Calculated properties

formula & symmetry & case & theory & remark & formation energy from the elements [eV/atom] \\
\hline
Pt3Al4 & C2/m & - & DFT (PBEsol) & - & -0.86 \\
GeSn2S3Se3 & Cm & - & rev-vdW-DF2 & - & -0.33 \\
tantalum diarsenide & I4/mmm & - & vdW-DF-C09 & - & -0.25 \\
ScYN2 & C2/m & - & DFT (PBE) & doubtful: it includes the strain energy of another functional's geometry & -1.77 \\
TiSnS3Se & P3m1 & - & r2SCAN meta-GGA & doubtful: it includes the strain energy of another functional's geometry & -0.68 \\
LaBiAl2O6 & I-42m & - & DFT (PBE) & doubtful: it includes the strain energy of another functional's geometry & -2.62 \\
BaHgF4 & R-3m & - & DFT (PBEsol) & - & -2.60 \\
Ni2AgSn2 & P3m1 & - & RPBE & - & -0.12 \\
Hf3BC2 & I4/mmm & - & PET-OMAD-S (machine-learned potential) & - & -0.79 \\
LiScS2 & R-3m & - & vdW-DF-cx & doubtful: it includes the strain energy of another functional's geometry & -2.11 \\
Pd2Ni2GeSi3 & Pm & - & DFT (PBEsol) & doubtful: it includes the strain energy of another functional's geometry & -0.51 \\
zinc-blende SiSn & - & - & DFT (PBE) & - & 0.18 \\
TaVW2 & Pmmm & - & DFT (PBEsol) & - & -0.06 \\
Ca2MgF6 & Immm & - & DFT (PBE) & doubtful: it includes the strain energy of another functional's geometry & -3.68 \\
ZrTiN2 & P-6m2 & initial space group P3m1 & DFT (PBEsol) & doubtful: it includes the strain energy of another functional's geometry & -1.84 \\
SnReS2Se2 & P3m1 & - & MACE-MPA-0 (machine-learned potential) & doubtful: it includes the strain energy of another functional's geometry & -0.06 \\